Calculated properties

PSi<sub>5</sub>Zn (space group C2/m) by r2SCAN+rVV10 → calculated density 2.87 g/cm3, E<sub>coh</sub> 4.26 eV per atom
RbLiNd2Mo4O16 (space group C2/c) by r2SCAN → calculated density 5.00 g/cm3, energy above the convex hull of competing phases -4 meV atom⁻¹
Sr7Pb2Ta2N6 (space group C2/c) by r2SCAN+rVV10 → calculated density 5.68 g/cm3, energy above the convex hull of competing phases 135 meV atom⁻¹, E<sub>coh</sub> 4.89 eV per atom, N(E<sub>F</sub>) 0.08 per eV per atom
ordered RhIn<sub>0.5</sub>Al<sub>0.5</sub> (space group P4/mmm) by r2SCAN → calculated density 9.72 g/cm3, energy above the convex hull of competing phases 25 meV atom⁻¹, E<sub>coh</sub> 5.03 eV per atom, N(E<sub>F</sub>) 0.30 per eV per atom
Fe<sub>5</sub>La<sub>3</sub>O<sub>12</sub> (space group Ia-3d) by r2SCAN+U → calculated density 5.66 g/cm3, energy above the convex hull of competing phases 17 meV atom⁻¹
Al<sub>3</sub>Mo<sub>8</sub>N<sub>16</sub> (space group R-3m) by r2SCAN → calculated density 6.96 g/cm3, energy above the convex hull of competing phases 64 meV atom⁻¹, E<sub>coh</sub> 5.59 eV per atom, N(E<sub>F</sub>) 0.23 per eV per atom
AlCe<sub>4</sub>O<sub>16</sub>Si<sub>3</sub> (space group P-4m2) by r2SCAN → calculated density 4.99 g/cm3, energy above the convex hull of competing phases 102 meV atom⁻¹, E<sub>coh</sub> 6.53 eV per atom, N(E<sub>F</sub>) 0.30 per eV per atom
Pb3As2S8 (space group R-3c) by r2SCAN → calculated density 4.99 g/cm3, energy above the convex hull of competing phases 9 meV atom⁻¹, E<sub>coh</sub> 3.28 eV per atom
GeLa<sub>2</sub>S (space group R-3m), spin-unpolarized by r2SCAN+rVV10 → calculated density 5.69 g/cm3, E<sub>coh</sub> 5.55 eV per atom, N(E<sub>F</sub>) 0.713 per eV per atom
LaNi2 (space group P63/mmc) by r2SCAN → calculated density 8.65 g/cm3, energy above the convex hull of competing phases 46 meV atom⁻¹, E<sub>coh</sub> 4.64 eV per atom, N(E<sub>F</sub>) 0.62 per eV per atom
ordered In<sub>1.5</sub>Ga<sub>0.5</sub>Ge<sub>5</sub>N<sub>8</sub> (space group P1) by r2SCAN → calculated density 6.06 g/cm3, energy above the convex hull of competing phases 130 meV atom⁻¹, E<sub>coh</sub> 4.23 eV per atom
MgCdGe2P4 (space group I-4) by r2SCAN+rVV10 → calculated density 3.82 g/cm3, energy above the convex hull of competing phases 4 meV atom⁻¹, E<sub>coh</sub> 3.46 eV per atom